B3LYP-D4/C-PCM run on second saddle point along the reaction coordinate for Si–Ge cleavage by OH⁻ in water (SiGe modeled as a SiF3-GeH3 cluster), 3 further explicit waters, etchant at 1 mol/L, associative path; at this point: 2 H transfers finished: Si-Ge distance (bond to the leaving group) = 2.390 Å, magnitude of the imaginary frequency = 362 cm-1
r²SCAN ΔSCF on r²SCAN+rVV10 geometries run on Si3N4(0001) (β phase, NH2: 6.0 nm⁻², NH: 6.0 nm⁻²), C atom (in C3H9Si; bonded to 3 H and Si; one of 3 alike) of the adsorbed product of the step N-H* + SiMe3Cl → N-SiMe3* + HCl, coverage = 0.67/nm2 (remark: its lab check passed, but had no case like this; the product may have lower forms) finished: core-level C 1s binding energy (from the vacuum level of the adsorbate-free surface, calibrated to one measured line) = 288.44 eV
PBEsol + Landauer transport run on Al substituting for Co at the Σ5 (310)[001] symmetric tilt grain boundary in fluorite CoSi2, 1.12 at/nm² of solute (remark: the same calculation in r2SCAN missed its lab check on pure metals' clean boundaries; a lower structure may exist; may not be converged) finished: specific resistance added to the clean boundary's = 0.15 fΩ m², specific resistance = 2.37 fΩ m², mean electron reflection probability = 65.7 %, Landauer conductance per area = 0.2770 ×10¹⁵ S/m²
scalar-relativistic CCSD(T) run on Mg–Ti pair (neutral atoms, isolated), lowest-energy state found, separate α and β spatial orbitals (remark: unlike r2SCAN's) finished: net number of unpaired spins (1.4 Å apart) = 0.00, net number of unpaired spins (1.5 Å apart) = 0.00, net number of unpaired spins (1.6 Å apart) = 0.00
r²SCAN+rVV10 run on a free-standing (011) film of 8 cation layers cut from polar orthorhombic (Pca21) ZrO2, polar axis c, 1×2 cell, with 1 × (O²⁻ added on the positive face and O²⁻ taken off on the negative face) per 76 Å² cell (remark: not checked against measurements; the k-mesh can miss a band edge) finished: electron affinity (from the bulk band edge, polarization's positive face) = 1.90 eV, electron affinity (from the bulk band edge, polarization's negative face) = 2.12 eV
DFT (r2SCAN) run on RuSb (Pnma) (remark: not checked against measurements) finished: product ρλ of resistivity and mean free path (constant mean free path, along a) = 15.6 ×10⁻¹⁶ Ω m², product ρλ of resistivity and mean free path (constant mean free path, along b) = 9.20 ×10⁻¹⁶ Ω m², product ρλ of resistivity and mean free path (constant mean free path, along c) = 14.0 ×10⁻¹⁶ Ω m², product ρλ of resistivity and mean free path (constant mean free path, averaged over directions) = 12.3 ×10⁻¹⁶ Ω m²
PBEsol (partly with r²SCAN force constants) + T-matrix and Boltzmann transport run on β-SiC, Se_C defect, q = +1, 1 unpaired spin, defect density 1e20 cm⁻³, RTA at 300 K without phonon-carrier scattering (remark: the same calculation in r2SCAN missed its lab check on dopants that give free carriers; the defect's scattering is probably a little low; leaves out scattering by the defect's spin or reorientation; may not be converged in the phonon mesh) finished: phonon frequency (below which 50% of the heat is carried) = 2.5 THz, phonon mean free path (below which 50% of the heat is carried) = 1100 nm
PBE0-D3(BJ) run on gaseous ReCp(CO)2(thf), thf: tetrahydrofuran finished: shortest Re-C distance (centre to ligand) = 1.883 Å, longest Re-C distance (centre to ligand) = 2.320 Å, Re-O distance (centre to ligand) = 2.195 Å, intrinsic atomic orbital charge on the central Re = 0.60 e, Bader charge on the central Re = 1.21 e
r²SCAN on r²SCAN+rVV10 geometries run on phosphosilicate glass with one P to eight Si (modelled as Si32P4O74), reaction P-O + HF → P-F + H-O of one molecule with one P-O bond, at one 1.58 Å bond picked for a low transition state, with the attacked P bonded to 4 O, and the leaving O to 2 P at an angle of 132° to the bond (remark: barely checked against measurements; the glass is a bond-switching model; other bonds change too; probably about 0.2 eV too low, to judge by coupled cluster on molecules; the highest of 3 saddles; the molecule is no longer intact at the start; the H passes by way of another atom; a higher saddle may lie on the way) finished: activation barrier (from the molecule's lowest state beside the bond) = 0.76 eV
PBEsol ΔSCF on r²SCAN+rVV10 geometries run on bare GaAs(110), Cl atom (in ClH2Si; bonded to Si) of reacted SiH2Cl2 (split into ClH2Si (on As) and Cl (on Ga)), coverage 0.74 per nm² (remark: not checked against measurements; other products may be lower) finished: core-level Cl 2p3/2 binding-energy shift (relative to Cl bonded to Si in gaseous SiH2Cl2) = -1.68 eV
DFT (r2SCAN) run on amorphous In-Ga-Zn oxide (In:Ga:Zn = 2:1:2), Zn atom (bonded to 4 O; 1.78 Å from the defect) at an O vacancy (charge +2; the missing O was bonded to 2 In and 2 Zn; nearest metals Zn at 1.8 Å, In at 2.3 Å, Zn at 2.9 Å, In at 2.9 Å and Zn at 3.2 Å) (remark: not checked against measurements; a learned potential made the glass; without the cell's charged background, about 0.2 eV higher per unit of positive charge; with the core hole its sign may differ) finished: initial-state Zn 1s binding-energy shift (relative to its element's mean in the defect-free film) = 0.50 eV, initial-state Zn 1s binding-energy shift (relative to the same atom without the defect) = 0.16 eV
r²SCAN-D4/SMD//B3LYP-D4 run on the aqueous cleavage of the Sn-O bond of Sn(CH3)(OH)2-OSn(OH)2CH3 (a cluster model of a tin-oxo resist) by OH⁻, 3 further explicit waters, etchant at 1 mol/L, hydrolysis (remark: this method missed its lab check; includes the metal's uptake of water; the metal may hold too few waters; forms with a further bridge, which can be much lower, were left out) finished: Gibbs energy of the reactant complex relative to the separated reactants (25 °C) = -63.6 kJ/mol, Gibbs energy of the product complex relative to the separated reactants (25 °C) = -41.1 kJ/mol